We ran DFT-PBEsol on hcp yttrium and found that its D(E) averaged from about 0.2 eV below to about 0.2 eV above E_F is 1.945 states/eV per atom.
When Cd2SeTe [R3m] (at the lattice parameters of Hg2SeTe) is calculated with PET-OMat-S (machine-learned potential), the bulk modulus B_0 is 34 GPa.